First-principles data

compound; system; theory; remark; Arrhenius activation energy Ea with the adsorbed state as initial state, T = 250 °C [eV]; lg(k/s⁻¹) for the reaction starting from the adsorbed state, 250 °C; log10(k_rev/s⁻¹) at 250 °C; log₁₀ of the forward reaction rate per surface site (s⁻¹) at 250 °C, back reaction ignored
amorphous SiO2 with 4.1 OH/nm²; reaction O-H* + BuCN → O-(BuCN·H)* (BuCN = pentanenitrile), 1.45 nm² cell, gas at 10 Pa; transition-state theory on ωB97M-V//r²SCAN+rVV10; "r2SCAN+rVV10 missed its lab check on sticking probabilities; a lower path may exist; one patch of a glass that a learned potential made; the slab has a lower form"; 2.03; -6.8; 2.5; -9.6